| compound | case | functional | remark | lower limit of log10 of the uptake rate on Mo(110) over that on hydroxylated Si3N4 (250 °C) | upper limit of log10 of the uptake rate on Mo(110) over that on hydroxylated Si3N4 (250 °C) |
|---|---|---|---|---|---|
| clean Mo(110) vs. β-Si3N4(0001) bearing 6.0 OH/nm² and 6.0 NH/nm² | initial uptake of MoCl5 after the inhibitor aniline (100 Pa; a layer with a one-molecule gap in each cell wherever it stays), precursor at 10 Pa | transition-state theory on r²SCAN+rVV10 (no better than guessing on published processes) | this method missed its lab check on sticking probabilities; first steps on ideal surfaces, not a film's selectivity; the limits are for a further step that takes 1 s or no time; the slab has a lower form; this approach missed its lab check on selectivity; uptake on Mo(110) may be too high; uptake on hydroxylated Si3N4 may be too high | 0.0 | 4.8 |